Calculated properties

tetragonal Hf2 N1 Ta1 Zr1 (P4/mmm, No. 123)
functional: DFT (r2SCAN)
plasma frequency: 4.54 eV
root-mean-square Fermi velocity: 5.12 ×10⁵ m/s
ρ_0λ product: 12.4 ×10⁻¹⁶ Ω m²
minimum plasma frequency: 4.43 eV
ħω_p (max): 4.59 eV
product of resistivity and electron mean free path along the most favourable axis: 12.2 ×10⁻¹⁶ Ω m²

monoclinic Ca1 Ir4 La5 (C2/m, No. 12)
functional: DFT (r2SCAN)
plasma frequency: 2.66 eV
root-mean-square Fermi velocity: 4.01 ×10⁵ m/s
ρ_0λ product: 29.3 ×10⁻¹⁶ Ω m²
minimum plasma frequency: 2.27 eV
ħω_p (max): 3.15 eV
product of resistivity and electron mean free path along the most favourable axis: 21.1 ×10⁻¹⁶ Ω m²

monoclinic As6 Ir1 Ni1 (C2/m, No. 12)
functional: DFT (r2SCAN)
plasma frequency: 2.22 eV
root-mean-square Fermi velocity: 2.94 ×10⁵ m/s
ρ_0λ product: 32.4 ×10⁻¹⁶ Ω m²
minimum plasma frequency: 1.99 eV
ħω_p (max): 2.40 eV
product of resistivity and electron mean free path along the most favourable axis: 26.0 ×10⁻¹⁶ Ω m²

tetragonal Ag1 Au2 Ba1 Ga1 (I-4m2, No. 119)
functional: DFT (r2SCAN)
plasma frequency: 4.92 eV
root-mean-square Fermi velocity: 7.68 ×10⁵ m/s
ρ_0λ product: 16.1 ×10⁻¹⁶ Ω m²
minimum plasma frequency: 3.84 eV
ħω_p (max): 5.38 eV
product of resistivity and electron mean free path along the most favourable axis: 13.5 ×10⁻¹⁶ Ω m²

tetragonal Ag1 Pt12 Zn3 (P4/mmm, No. 123)
functional: DFT (r2SCAN)
plasma frequency: 5.21 eV
root-mean-square Fermi velocity: 4.36 ×10⁵ m/s
ρ_0λ product: 8.82 ×10⁻¹⁶ Ω m²
minimum plasma frequency: 5.05 eV
ħω_p (max): 5.29 eV
product of resistivity and electron mean free path along the most favourable axis: 8.45 ×10⁻¹⁶ Ω m²

monoclinic K1 Ni2 P2 (C2/m, No. 12)
functional: DFT (r2SCAN)
plasma frequency: 3.27 eV
root-mean-square Fermi velocity: 5.30 ×10⁵ m/s
ρ_0λ product: 24.6 ×10⁻¹⁶ Ω m²
minimum plasma frequency: 0.53 eV
ħω_p (max): 4.44 eV
product of resistivity and electron mean free path along the most favourable axis: 13.5 ×10⁻¹⁶ Ω m²

Nb8In (I4/mmm)
functional: DFT (r2SCAN)
plasma frequency: 4.42 eV
root-mean-square Fermi velocity: 3.75 ×10⁵ m/s
ρ_0λ product: 10.1 ×10⁻¹⁶ Ω m²
minimum plasma frequency: 3.40 eV
ħω_p (max): 5.95 eV
product of resistivity and electron mean free path along the most favourable axis: 5.91 ×10⁻¹⁶ Ω m²

rhombohedral O6 Rh1 Tl3 (R-3, No. 148)
functional: DFT (r2SCAN)
plasma frequency: 0.58 eV
root-mean-square Fermi velocity: 1.52 ×10⁵ m/s
ρ_0λ product: 280 ×10⁻¹⁶ Ω m²
minimum plasma frequency: 0.55 eV
ħω_p (max): 0.60 eV
product of resistivity and electron mean free path along the most favourable axis: 254 ×10⁻¹⁶ Ω m²

hexagonal Ni1 Pt2 Y3 Zn3 (P-62m, No. 189)
functional: DFT (r2SCAN)
plasma frequency: 4.01 eV
root-mean-square Fermi velocity: 3.96 ×10⁵ m/s
ρ_0λ product: 13.7 ×10⁻¹⁶ Ω m²
minimum plasma frequency: 3.26 eV
ħω_p (max): 5.19 eV
product of resistivity and electron mean free path along the most favourable axis: 8.16 ×10⁻¹⁶ Ω m²

orthorhombic Sn1 Ti2 Zn2 (Cmmm, No. 65)
functional: DFT (r2SCAN)
plasma frequency: 2.37 eV
root-mean-square Fermi velocity: 3.04 ×10⁵ m/s
ρ_0λ product: 28.3 ×10⁻¹⁶ Ω m²
minimum plasma frequency: 1.86 eV
ħω_p (max): 2.98 eV
product of resistivity and electron mean free path along the most favourable axis: 19.4 ×10⁻¹⁶ Ω m²

tetragonal Cu2 Pt5 Y2 Zn1 (P4/mbm, No. 127)
functional: DFT (r2SCAN)
plasma frequency: 3.35 eV
root-mean-square Fermi velocity: 4.53 ×10⁵ m/s
ρ_0λ product: 21.4 ×10⁻¹⁶ Ω m²
minimum plasma frequency: 2.95 eV
ħω_p (max): 4.04 eV
product of resistivity and electron mean free path along the most favourable axis: 16.5 ×10⁻¹⁶ Ω m²

rhombohedral Ga2 Ni15 Y2 (R-3m, No. 166)
functional: DFT (r2SCAN)
plasma frequency: 3.04 eV
root-mean-square Fermi velocity: 2.26 ×10⁵ m/s
ρ_0λ product: 15.3 ×10⁻¹⁶ Ω m²
minimum plasma frequency: 2.85 eV
ħω_p (max): 3.39 eV
product of resistivity and electron mean free path along the most favourable axis: 12.1 ×10⁻¹⁶ Ω m²